InCuBr₄ (C2/m, monoclinic) | r2SCAN+D3(BJ) | shortest bond length from Cu to its first coordination sphere 2.666 Å | longest Cu bond length in the first coordination shell 2.693 Å
CuGe2As3 (Cc) | r2SCAN | shortest bond length from Cu to its first coordination sphere 2.339 Å | longest Cu bond length in the first coordination shell 2.361 Å
Al₃Cu₃Ag₂Ni₂ (Cm, monoclinic) | r2SCAN | shortest bond length from Cu to its first coordination sphere 2.341 Å | longest Cu bond length in the first coordination shell 2.949 Å
Cu₂Pt₂Zr₃Hf₅ (Cm, monoclinic) | r2SCAN | shortest bond length from Cu to its first coordination sphere 2.826 Å | longest Cu bond length in the first coordination shell 3.261 Å